Simulation summary

## orthorhombic KLaSn₂O₆ in Amm2, under biaxial strain of +2% in the (010) plane, other dimensions fixed
GGA-PBEsol results
conduction-band effective mass: 0.15 m0